DFT results

We ran r2SCAN+rVV10 on the band of the symmetric N-C stretch of CH3 bonded to N (3 modes per cell) at the reacting site after the step Ge-O-H* + Hf(NMe2)4 → Ge-O-Hf(NMe2)3* + HNMe2 (earlier: GeCl4 binds at O-H and loses Cl as HCl, then H2O replaces the grafted group's Cl with OH, releasing HCl (three times)) on α-cristobalite SiO2(101) slab bearing 4.9 single silanols (≡Si-OH) per square nanometer of surface (cell area 1.6 nm²) (remark: such values missed their lab check in r2SCAN+rVV10; the product may have lower forms) and found that its intensity-weighted ⟨ν̃_harm⟩ is 962 cm⁻¹ and its vibrational wavenumber in the harmonic approximation with hydrogen exchanged for deuterium is 832 cm⁻¹.